C23H14N2 [#4]
functional: HSE06
calculated minimum direct band gap: 2.62 eV
calculated Eg^SOC: 2.50 eV

Sr2PtCu3Ga4 [P-4m2]
functional: r²SCAN
cell volume per atom: 19.0 Å^3/atom

CuAg12In3 [#123]
functional: r²SCAN
unscreened Drude plasma frequency ħω_p: 7.71 eV
smallest principal value of unscreened ħω_p: 7.28 eV
localized surface plasmon resonance quality factor −ε1/ε2 at 633 nm: 3.2
opaque-surface solar absorptance α_sol: 15 %
daylight transmission at 10 nm thickness: 42 %
spectral extent of optical hyperbolicity: 0.00 eV

Y2Bi2O7 [Cm]
functional: r²SCAN
hydrostatic bulk modulus: 60.1 GPa

LiSn(CO3)(PO4) [#11]
functional: r²SCAN
electron effective mass: 0.75 m_0

NaMnTiS4 [#10]
functional: r²SCAN
net spin moment: 0.57 Bohr magnetons per atom

Ru2Zn3 [#213]
functional: r²SCAN
optical reflectivity R at 450 nm: 59 %
optical reflectivity R at 550 nm: 54 %
optical reflectivity R at 633 nm: 58 %
optical reflectivity R at 650 nm: 56 %

Sc3Ni2Ir [P4/mmm]
functional: r²SCAN
CIELAB lightness L*: 68
CIE 1976 a* coordinate: 9
CIELAB yellow-blue coordinate b*: 5
CIELAB chroma C*: 11

CuRuBr6 [#12]
functional: r2SCAN+rVV10
electron effective mass parallel to the layers: 1.2 m_0
DOS effective mass md* of the conduction band: 5.9 m_0
Nc at 300 K: 3.6e+20 per cm³
energy difference from the first conduction band to the next with the same spin: 0.00 eV
effective mass of holes: 6.5 m_0
in-plane hole mass: 6.2 m_0

Nb2Fe3Ni [#166]
functional: r²SCAN
G: 80.0 GPa
tensile modulus: 209 GPa
Poisson's ratio (μ): 0.31
ρ: 8.58 g cm⁻³
hydrostatic bulk modulus: 179 GPa
universal anisotropy factor AU: 0.39

AuSn [Pnma]
functional: r²SCAN
elastic stiffness C11: 121 GPa
elastic stiffness C12: 78.0 GPa
elastic stiffness C13: 67.1 GPa
elastic stiffness C22: 79.1 GPa
elastic stiffness C23: 57.7 GPa
elastic stiffness C33: 149 GPa

ScCoGe2 [#55]
functional: r²SCAN
magnetization: 0.036 T
spin polarization at EF: 5 %

Sr4Ru3O10 [#64]
functional: r²SCAN
CIELAB lightness L*: 46
CIE 1976 a* coordinate: 5
CIELAB yellow-blue coordinate b*: -10
CIELAB chroma C*: 12

Co2TiGa [#123]
functional: r²SCAN
Co–Ga nearest-neighbor distance: 2.52 angstrom
Co–Ti nearest-neighbor distance: 2.52 angstrom

Ba2ZrS4 [#62]
functional: r2SCAN+rVV10
mh* (∥ b): 0.67 m_0
hole effective mass along the c axis: 3.1 m_0
hole eff. mass (a direction): 4.0 m_0

C9H12INO3 [#4]
functional: r2SCAN+rVV10
mean C Bader volume: 9.8 Å3
mean H Bader volume: 4.8 Å3
mean O Bader volume: 17.5 Å3
mean N Bader volume: 12.8 Å3
mean I Bader volume: 45.5 Å3